Within HSE06, Cd3HgTe4 [Pm-3m] is found to have an average volume per atom of 28.0 A^3/atom.